DFT results

DFT-r2SCAN gives aluminum at the Σ5 (210)[001] symmetric tilt grain boundary in fcc copper (solute replacing Cu at 2.6 Å from the GB plane, coverage of 1 atom per 0.86 nm²) (remark: this method missed its lab check) a segregation energy from a substitutional site in bulk Cu (negative if bound) of -0.03 eV.
DFT-r2SCAN predicts that Al at the coincidence-site interface formed by joining Cu(111) to Ru(0001) (substituting on the most open Cu site, one solute atom per 0.72 nm², matched at 13:12 surface cells, rotated by 16.1°, Ru strained by -2.7% and -2.7%) (remark: not checked against measurements; an idealized interface, with no sites tried inside the Ru) has a segregation energy from a substitutional site in bulk Cu (negative if bound) of -0.23 eV.
DFT-r2SCAN gives Si-doped Cu(111)/bcc Ta(110) coincidence interface (substituting on the most compressed Cu site, one solute atom per 0.78 nm², matched at 14:10 surface cells, rotated by 10.2°, Ta strained by 3.1% and -2.7%) (remark: not checked against measurements; an idealized interface, with no sites tried inside the Ta) a segregation energy from a substitutional site in bulk Cu (negative if bound) of -0.02 eV.
DFT-r2SCAN gives hafnium at the coincidence-lattice interface of copper (111) with the nitrogen-terminated (111) face of TiN (area per solute 0.66 nm², supercell with 4:3 surface cells, rotation angle 30°, in-plane strains in TiN of -2.4% and -2.4%) (remark: not checked against measurements; an idealized interface, with no sites tried inside the TiN; the two sides sheared, so it depends on the coverage) a segregation energy from a substitutional site in bulk Cu (negative if bound) (most stable site) of -2.66 eV.
DFT-r2SCAN predicts that Pd at the Cu(111)/β-Si$_{3}$N$_{4}$(0001) coincidence interface (solute at the most compressed of the Cu sites, 0.50 nm² of interface per solute, matching 9:1 surface unit cells, rotated 0°, Si$_{3}$N$_{4}$ at -0.3% and -0.3% strain) (remark: not checked against measurements; an idealized interface, with no sites tried inside the Si3N4) has a segregation energy from a substitutional site in bulk Cu (negative if bound) of -0.03 eV.
DFT-r2SCAN gives Ag at the coincidence interface of Cu(111) with Ta-terminated trigonal Ta2N(0001) (one solute atom per 0.72 nm², matched at 13:9 surface cells, rotated by 13.9°, Ta2N strained by -1.2% and -1.2%) (remark: not checked against measurements; an idealized interface, with no sites tried inside the Ta2N) a segregation energy from a substitutional site in bulk Cu (negative if bound) (most stable site) of -0.14 eV.
DFT-r2SCAN gives silver at the coincidence-lattice interface between Cu(111) and the N-terminated (000$\bar{1}$) face of wurtzite-structure AlN (solute occupying the most open Cu site, one per 0.72 nm², surface cells matched 13:9, rotated by 13.9°, AlN strained -2.2% and -2.2%) (remark: not checked against measurements; an idealized interface, with no sites tried inside the AlN) a segregation energy from a substitutional site in bulk Cu (negative if bound) of -0.24 eV.
DFT-r2SCAN predicts that the Cu(111)/Si-terminated 3C-SiC(111) coincidence interface containing Ag (area per solute 0.72 nm², supercell with 13:9 surface cells, rotation angle 13.9°, in-plane strains in SiC of -1.4% and -1.4%) (remark: not checked against measurements; an idealized interface, with no sites tried inside the SiC) has a segregation energy from a substitutional site in bulk Cu (negative if bound) (most stable site) of -0.09 eV.
DFT-r2SCAN predicts that ruthenium at the coincidence-lattice interface of copper (111) with the tantalum-terminated (0001) face of WC-type TaN (solute at the most compressed of the Cu sites, 0.66 nm² of interface per solute, matching 4:3 surface unit cells, rotated 30°, TaN at -0.6% and -0.6% strain) (remark: not checked against measurements; an idealized interface, with no sites tried inside the TaN) has a segregation energy from a substitutional site in bulk Cu (negative if bound) of -0.10 eV.
DFT-r2SCAN predicts that Mn at the Cu(111)/α-quartz SiO$_{2}$(0001) coincidence interface with O-terminated SiO$_{2}$ (solute occupying the most open Cu site, one per 0.66 nm², surface cells matched 4:1, rotated by 0°, SiO$_{2}$ strained 2.8% and 2.8%) (remark: not checked against measurements; an idealized interface, with no sites tried inside the SiO2) has a segregation energy from a substitutional site in bulk Cu (negative if bound) of -1.20 eV.
rev-vdW-DF2 predicts that tin at the coherent interface between copper (111) and bilayer hexagonal BN (area per solute 0.66 nm², supercell with 1:1 surface cells, rotation angle 0°, in-plane strains in BN of 0.7% and 0.7%) (remark: not checked against measurements; an idealized interface, with no sites tried inside the BN) has a segregation energy from a substitutional site in bulk Cu (negative if bound) (most stable site) of -1.00 eV.
RPBE gives Ru at the coincidence-site interface formed by joining Cu(111) to Ti(0001) (interfacial solute density of one atom per 0.66 nm², 4:3 surface cells in coincidence at 30°, titanium layer strained by -0.6% and -0.6%) (remark: not checked against measurements; an idealized interface, with no sites tried inside the Ti) a segregation energy from a substitutional site in bulk Cu (negative if bound) (most stable site) of -1.07 eV.